First-principles data

Crystal & Symmetry & System & Method & Remark & Result & measured \\
\hline
zirconium nitride Zr3N4 & R-3m, #166 & (11-20)-oriented surface, 6.8 Å thick & HSE06 hybrid DFT & - & computed direct gap E_g,dir 2.212 eV & bulk Zr3N4 (cubic (c-Zr3N4), I-43d): band gap = 1.6 eV \\
Pb4Cd2Te3Se3 & C2, #5 & - & r²SCAN+SOC & doubtful: it includes the strain energy of another functional's geometry & heat of formation -0.48 eV atom⁻¹ & - \\
Ba-Pt-Zn compound BaPt2Zn4 & P42/mnm, #136 & (100)-oriented surface, 3.9 Å thick & GGA-PBEsol & - & work function 4.17 eV & - \\
Zn3Se2Te & P3m1 & P substituting for Se (site 1 of 2), 1 in 8 & DFT-LDA & doubtful: it includes the strain energy of another functional's geometry & energy of substitution 1.43 eV & - \\
PbSnTeS & Pmmm, #47 & - & GGA-PBEsol & - & volume 28.7 Å^3/atom & - \\
TiTa2W4 & C2/m & - & EAM (force field) & - & Voigt–Reuss–Hill shear modulus 107.6 GPa; Young's modulus E in the Hill approximation 279.8 GPa; Voigt-Reuss-Hill Poisson ratio ν_VRH 0.300; polycrystalline longitudinal sound velocity 4.792 km/s; shear sound speed (polycrystalline) 2.562 km/s; Debye temperature (elastic) 334.2 K & - \\
lead cadmium sulfide PbCdS2 & P1, #1 & - & HSE06 hybrid DFT & - & computed widest DOS gap near the Fermi level E_F 1.606 eV; computed E_LUMO − E_HOMO 1.606 eV & - \\
lanthanum bismuth sulfide La3Bi2S & P-3m1, #164 & (11-20)-oriented surface, 4.5 Å thick & r2SCAN meta-GGA & - & surface energy σ 0.80 J/m² & - \\
C15 NbCo2 & Fd-3m, #227 & Rh incorporated on the Nb sublattice, 1 in every 8 substituted & SevenNet-l3i5 (machine-learned potential) & - & energy of substitution -0.37 eV & - \\
indium sulfide In2S3 & P-1, #2 & P incorporated on the S sublattice (site 1 of 3), 1 in every 18 substituted & PBEsol+D3 & doubtful & total spin moment per cell 0.311 μ_B; largest local magnetic moment (spin contribution) 0.108 μ_B & - \\
MoW5Fe2S8 & P1 & - & GGA-PBEsol & - & magnetic moment per atom 0.42 Bohr magnetons per atom & - \\
nickel nitride Ni8N & Fm-3m, #225 & - & optPBE-vdW & - & magnetic moment per atom 0.25 Bohr magnetons per atom & - \\
Y-Rh-Pt compound YRhPt & Imma, #74 & neutral vacancy on the Pt sublattice, cell size N_atoms = 36 & r²SCAN+SOC & - & DOS within ~0.4 eV of E_F 0.698 states/eV per atom & - \\
hafnium vanadium nitride HfVN2 & P4/mmm, #123 & - & r²SCAN+D3(BJ) & doubtful: the cells may be in different spin or electronic states, so their differences needn't come from the stated change & ΔH_mix relative to HfN (Fm-3m) and VN (Fm-3m) 69.28 meV atom⁻¹ & - \\
LaNiGe2 & Pnma & (010) surface, 10.5 Å film & HSE06 hybrid DFT & doubtful: it includes the strain energy of another functional's geometry & surface energy σ 1.16 J/m² & - \\
gold silver antimonide AuAgSb & F-43m, #216 & (110)-oriented surface, 9.1 Å thick & optB86b-vdW & doubtful & DOS within ~0.2 eV of E_F 0.417 states/eV per atom & - \\